Formula & System & Theory & Result \\
\hline
first transition state in the aqueous cleavage of the Si-N bond of Si(OH)3-NHSiH3 (a cluster model of silicon nitride) by acetic acid & 3 further explicit waters, etchant at 1 mol/L, associative path; at this point: Si-O forms & ωB97M-V/SMD//B3LYP-D4 & WBI of the Si–N bond to the leaving group 0.57; IAO net charge q(Si) of the central atom 1.89 e; leaving N atom charge (IAO) -0.96 e; Wiberg index of the developing Si···O bond 0.06 \\
first intermediate in the aqueous cleavage of the Si-N bond of Si(NH2)F2-N(SiH3)2 (a cluster model of silicon nitride) by HF with H3O⁺ & 3 further explicit waters, etchant at 1 mol/L, its parts already together, associative path; at this point: adduct & ωB97M-V/SMD//B3LYP-D4 & WBI of the Si–N bond to the leaving group 0.79; IAO net charge q(Si) of the central atom 1.95 e; leaving N atom charge (IAO) -1.32 e \\
first intermediate in the aqueous cleavage of the Si-N bond of Si(NH2)F2-N(SiH3)2 (a cluster model of silicon nitride) by acid hydrolysis with H3O⁺ & 3 further explicit waters, etchant at 1 mol/L, associative path; at this point: adduct & ωB97M-V/SMD//B3LYP-D4 & WBI of the Si–N bond to the leaving group 0.79; IAO net charge q(Si) of the central atom 1.93 e; leaving N atom charge (IAO) -1.32 e; Wiberg bond order (WBO) of the new silicon–oxygen bond 0.61 \\
the first transition state in the aqueous cleavage of the Si-N bond of Si(NH2)3-NHBH2 (a cluster model of SiBN) by acid hydrolysis with H3O⁺ & 3 further explicit waters, etchant at 1 mol/L, associative path; at this point: Si-O forms & ωB97M-V/SMD//B3LYP-D4 & WBI of the Si–N bond to the leaving group 0.72; IAO net charge q(Si) of the central atom 1.77 e; leaving N atom charge (IAO) -0.95 e; Wiberg index of the developing Si···O bond 0.11 \\
the third transition state in the aqueous cleavage of the Si-N bond of Si(NHSiH3)2F-NHSiH3 (a cluster model of silicon nitride) by HO2⁻ (keeping its O-O bond) & 3 further explicit waters, etchant at 1 mol/L, associative path; at this point: Si-N breaks & ωB97M-V/SMD//B3LYP-D4 & WBI of the Si–N bond to the leaving group 0.18; IAO net charge q(Si) of the central atom 1.83 e; leaving N atom charge (IAO) -0.99 e \\
transition state 1 of the aqueous Si(NH₂)₂F-NHSiH₃ + HF reaction (Si-N cleavage, silicon nitride cluster model) & 3 further explicit waters, etchant at 1 mol/L, associative path; at this point: Si-F forms & ωB97M-V/SMD//B3LYP-D4 & WBI of the Si–N bond to the leaving group 0.83; IAO net charge q(Si) of the central atom 1.89 e; leaving N atom charge (IAO) -1.20 e; Wiberg index of the developing Si···F bond 0.08 \\
the second transition state in the aqueous cleavage of the Si-N bond of Si(NH2)3-NHSiH3 (a cluster model of silicon nitride) by H3PO4 & 3 further explicit waters, etchant at 1 mol/L, associative path; at this point: 2 H transfers & ωB97M-V/SMD//B3LYP-D4 & WBI of the Si–N bond to the leaving group 0.75; IAO net charge q(Si) of the central atom 1.72 e; leaving N atom charge (IAO) -1.18 e \\
intermediate in the aqueous cleavage of the Si-N bond of Si(NHSiH3)(OSiH3)(OH)-NHSiH3 (a cluster model of silicon oxynitride) by H3PO4 & 3 further explicit waters, etchant at 1 mol/L, associative path; at this point: adduct & ωB97M-V/SMD//B3LYP-D4 & WBI of the Si–N bond to the leaving group 0.41; IAO net charge q(Si) of the central atom 1.79 e; leaving N atom charge (IAO) -0.93 e \\
fourth intermediate in the aqueous cleavage of the Si-N bond of Si(NH2)2F-NHSiH3 (a cluster model of silicon nitride) by H2O2 (keeping its O-O bond) & 3 further explicit waters, etchant at 1 mol/L, associative path; at this point: adduct & ωB97M-V/SMD//B3LYP-D4 & WBI of the Si–N bond to the leaving group 0.78; IAO net charge q(Si) of the central atom 1.84 e; leaving N atom charge (IAO) -1.18 e; Wiberg bond order (WBO) of the new silicon–oxygen bond 0.75 \\
first intermediate (INT1) in the aqueous reaction of HF with Si(NH₂)F₂-N(SiH₃)₂ (silicon nitride cluster model, Si-N scission) & 3 further explicit waters, etchant at 1 mol/L, associative path; at this point: adduct & ωB97M-V/SMD//B3LYP-D4 & WBI of the Si–N bond to the leaving group 0.77; IAO net charge q(Si) of the central atom 1.95 e; leaving N atom charge (IAO) -1.33 e \\
first intermediate in the aqueous cleavage of the Si-N bond of Si(NH2)2F-NHSiH3 (a cluster model of silicon nitride) by acid hydrolysis with H3O⁺ & 4 further explicit waters, etchant at 1 mol/L, associative path; at this point: adduct & ωB97M-V/SMD//B3LYP-D4 & WBI of the Si–N bond to the leaving group 0.80; IAO net charge q(Si) of the central atom 1.82 e; leaving N atom charge (IAO) -1.18 e; Wiberg bond order (WBO) of the new silicon–oxygen bond 0.54 \\
TS2 for H₃PO₄-assisted Si–N hydrolysis of Si(NH₂)₂F-NHSiH₃ (Si3N4 cluster model) in water & 3 further explicit waters, etchant at 1 mol/L, associative path; at this point: 2 H transfers & ωB97M-V/SMD//B3LYP-D4 & WBI of the Si–N bond to the leaving group 0.81; IAO net charge q(Si) of the central atom 1.83 e; leaving N atom charge (IAO) -1.17 e \\
the first transition state in the aqueous cleavage of the Si-N bond of Si(OH)3-NH2 (a cluster model of silicon nitride) by HF with H3O⁺ & 3 further explicit waters, etchant at 1 mol/L, its parts already together, associative path; at this point: Si-F forms and H transfer & ωB97M-V/SMD//B3LYP-D4 & WBI of the Si–N bond to the leaving group 0.52; IAO net charge q(Si) of the central atom 1.93 e; leaving N atom charge (IAO) -0.79 e; Wiberg index of the developing Si···F bond 0.13 \\
fourth transition state in the aqueous cleavage of the Si-N bond of Si(NH2)2F-NH2 (a cluster model of silicon nitride) by OH⁻ & 3 further explicit waters, etchant at 1 mol/L, associative path; at this point: Si-N breaks & ωB97M-V/SMD//B3LYP-D4 & WBI of the Si–N bond to the leaving group 0.20; IAO net charge q(Si) of the central atom 1.80 e; leaving N atom charge (IAO) -0.81 e \\
second intermediate in the aqueous cleavage of the Si-N bond of Si(OSiH3)2(OH)-NHSiH3 (a cluster model of silicon oxynitride) by OH⁻ & 3 further explicit waters, etchant at 1 mol/L, associative path; at this point: adduct & ωB97M-V/SMD//B3LYP-D4 & WBI of the Si–N bond to the leaving group 0.36; IAO net charge q(Si) of the central atom 1.83 e; leaving N atom charge (IAO) -0.93 e \\
first transition state in the aqueous cleavage of the Si-N bond of SiH2(NH2)-NHSiH3 (a cluster model of hydrogen-rich nitride or polysilazane) by water & 3 further explicit waters, in pure water, associative path; at this point: Si-O forms & ωB97M-V/SMD//B3LYP-D4 & WBI of the Si–N bond to the leaving group 0.88; IAO net charge q(Si) of the central atom 1.24 e; leaving N atom charge (IAO) -1.17 e; Wiberg index of the developing Si···O bond 0.09 \\
TS2 for HF-assisted Si–N hydrolysis of SiF₃-NHSiH₃ (Si3N4 cluster model) in water & 3 further explicit waters, etchant at 1 mol/L, associative path; at this point: 4 H transfers & ωB97M-V/SMD//B3LYP-D4 & WBI of the Si–N bond to the leaving group 0.64; IAO net charge q(Si) of the central atom 2.00 e; leaving N atom charge (IAO) -1.10 e \\
fifth transition state in the aqueous cleavage of the Si-N bond of Si(NH2)3-NHSiH3 (a cluster model of silicon nitride) by water (helped by NH4⁺) & 3 further explicit waters, etchant at 1 mol/L, associative path; at this point: H transfer & ωB97M-V/SMD//B3LYP-D4 & WBI of the Si–N bond to the leaving group 0.41; IAO net charge q(Si) of the central atom 1.72 e; leaving N atom charge (IAO) -0.94 e \\
the first transition state in the aqueous cleavage of the Si-N bond of Si(OH)3-N(SiH3)2 (a cluster model of silicon nitride) by NH3 & 3 further explicit waters, etchant at 1 mol/L, associative path; at this point: Si-N forms & ωB97M-V/SMD//B3LYP-D4 & WBI of the Si–N bond to the leaving group 0.46; IAO net charge q(Si) of the central atom 1.82 e; leaving N atom charge (IAO) -1.10 e; Wiberg index of the developing Si···N bond 0.13 \\
first intermediate in the aqueous cleavage of the Si-N bond of Si(NHSiH3)(NH2)2-NH2 (a cluster model of silicon nitride) by acid hydrolysis with H3O⁺ & 3 further explicit waters, etchant at 1 mol/L, associative path; at this point: adduct & ωB97M-V/SMD//B3LYP-D4 & WBI of the Si–N bond to the leaving group 0.46; IAO net charge q(Si) of the central atom 1.73 e; leaving N atom charge (IAO) -0.76 e; Wiberg bond order (WBO) of the new silicon–oxygen bond 0.37 \\
the first transition state in the aqueous cleavage of the Si-N bond of Si(NH2)3-NHSiH3 (a cluster model of silicon nitride) by HF & 3 further explicit waters, etchant at 1 mol/L, associative path; at this point: Si-F forms & ωB97M-V/SMD//B3LYP-D4 & WBI of the Si–N bond to the leaving group 0.82; IAO net charge q(Si) of the central atom 1.75 e; leaving N atom charge (IAO) -1.17 e; Wiberg index of the developing Si···F bond 0.14 \\
first transition state (TS1) of aqueous Si–N bond cleavage by H2O, assisted by H₃PO₄, in the Si(NH₂)₃-N(SiH₃)₂ cluster model of silicon nitride & 3 further explicit waters, etchant at 1 mol/L, associative path; at this point: Si-O forms & ωB97M-V/SMD//B3LYP-D4 & WBI of the Si–N bond to the leaving group 0.73; IAO net charge q(Si) of the central atom 1.71 e; leaving N atom charge (IAO) -1.33 e; Wiberg index of the developing Si···O bond 0.17 \\
third transition state in the aqueous cleavage of the Si-N bond of SiF3-NHSi(OH)3 (a cluster model of silicon nitride) by HF with H3O⁺ & 3 further explicit waters, etchant at 1 mol/L, its parts already together, associative path; at this point: Si-O forms and H transfer & ωB97M-V/SMD//B3LYP-D4 & WBI of the Si–N bond to the leaving group 0.46; IAO net charge q(Si) of the central atom 2.06 e; leaving N atom charge (IAO) -0.97 e \\
second transition state in the aqueous cleavage of the Si-N bond of Si(OSiH3)2(OH)-NHSiH3 (a cluster model of silicon oxynitride) by acid hydrolysis with H3O⁺ & 3 further explicit waters, etchant at 1 mol/L, associative path; at this point: Si-N breaks and H transfer & ωB97M-V/SMD//B3LYP-D4 & WBI of the Si–N bond to the leaving group 0.18; IAO net charge q(Si) of the central atom 1.92 e; leaving N atom charge (IAO) -0.98 e \\